DFT results

Calculations on a Ga atom (bonded to 4 O; 3.85 Å from the defect) at interstitial H (charge -1; as a hydroxyl; nearest metals Zn at 2.5 Å, Zn at 2.5 Å, Zn at 3.2 Å, Ga at 3.6 Å and In at 3.6 Å) in low-density non-crystalline InGaZnO4 (mass density 4.75 g/cm³) with HSE06 on r2SCAN geometries (remark: such values missed their lab check; a learned potential made the glass; metals trap two of the electrons, and in HSE06 such forms are almost never as stable as charge +1) yield a ⁷¹Ga C_Q of 24.4 MHz.